crystal & space group & theory & n(U 5f) per atom summed over filled states & VBM-referenced center of mass of the occupied U 5f partial DOS [eV] & n(C 2p) per atom summed over filled states & VBM-referenced center of mass of the occupied C 2p partial DOS [eV] & n(O 2p) per atom summed over filled states & VBM-referenced center of mass of the occupied O 2p partial DOS [eV] \\
\hline
C$_{12}$H$_{12}$N$_{2}$O$_{8}$U & No. 2 & r2SCAN+rVV10 & 2.6 & -1.58 & 2.6 & -4.43 & 4.6 & -2.65 \\